α-cristobalite SiO2(101) with a single-silanol density of 4.9 nm⁻², band of the O-H stretch of hydrogen-bonded OH bonded to Si (one mode per cell) at the reacting site after the step O-SiMe3* + WF6 → O-WF5* + SiMe3F (earlier: SiMe3(NMe2) binds at O-H and loses NMe2 as HNMe2), A_cell = 1.6 nm² by GGA-PBEsol (remark: not checked against measurements; the product may have lower forms; rough, from few k-points) → infrared intensity (per cell, summed over both in-plane directions) 470 km/mol